| compound | symmetry | system | method | volume [Å³/atom] |
|---|---|---|---|---|
| MgYScPt2 | I-4m2, #119 | (001)-plane biaxial strain: +1.5% | PBEsol | 20.6 |
| MgCdZnSe3 | P1, #1 | - | r2SCAN+rVV10 | 25.5 |
| SnPbTi2O6 | I4mm, #107 | - | PBEsol | 12.9 |
| TaTiNb4Si4 | P4/m, #83 | - | MS2 | 15.5 |
| Zr3Pt4As4 | I-42m, #121 | - | r2SCAN | 20.8 |
| K2MnCl4Br2 | I4/mmm, #139 | (001)-plane biaxial strain: +1.2% | PBEsol | 26.4 |
| Cu3Ni | Pm-3m, #221 | - | EAM (force field) | 11.6 |
| K2PdS2 | Immm, #71 | - | r2SCAN+D3(BJ) | 23.5 |